Calculated properties

Within rev-vdW-DF2, the elementary step ZnI₂* + * → ZnI* + I* on Mo(110) is found to have a Zn-I distance in the transition state (breaking bond) of 3.62 Å, a magnitude of the transition state's imaginary frequency (rigid slab) of 36 cm-1, a net Bader charge on the adsorbate in the transition state of -0.78 e and a zero-point correction to the forward barrier of 0.00 eV.